Computed values

Ag2SiS3 in P21/c, (100) surface, ending in Ag over S, from the bulk band edges by r2SCAN -> ionization energy 5.7 eV
Sr3ZnO4 (221) in Cmmm, O-terminated, with 2 Sr beneath, from the bulk band edges by r2SCAN -> ionization energy 3.8 eV
Ag2GeS3 in Cc, (010) surface, ending in S over GeS, from the bulk band edges by r2SCAN -> ionization energy 5.6 eV
Ag2PtF6 (01-12) in R-3, F-terminated, with Ag beneath, from the bulk band edges by HSE06 -> ionization energy 9.1 eV
In2GeSe4 in C2/m, (201) surface, ending in Se over Se and In, from the bulk band edges by r2SCAN+rVV10 -> ionization energy 5.0 eV
Cu3GaAl2Se6 (111) in C2, terminated by 3 Se, with Ga2Al, 3 Se and 3 Al beneath, from the bulk band edges by HSE06 -> ionization energy 5.9 eV
BaSrCa2Se4 (111) in P2/m, BaSrCa2Se4-terminated, with BaSrCa2Se4 beneath, from the bulk band edges by HSE06 -> ionization energy 5.0 eV
Ba2CaV2O8 in R-3m, (01-12) surface, ending in O over Ba, from the bulk band edges by HSE06 -> ionization energy 7.4 eV
Ag2Ga2Te3Se (110) in C2, Ag-terminated, with Te beneath, from the bulk band edges by r2SCAN+rVV10 -> ionization energy 5.0 eV
CuMg2AlSe4 in I-42m, (110) surface, ending in CuAlSe2 over Mg2Se2, from the bulk band edges by HSE06 -> ionization energy 6.3 eV
NiV4S8 in C2/m, (001) surface, ending in S over S and 2 V, from the bulk band edges by r2SCAN -> ionization energy 6.1 eV
AgCuIn2Te2Se2 (110) in C2, Te-terminated, with In beneath, from the bulk band edges by r2SCAN+rVV10 -> ionization energy 5.1 eV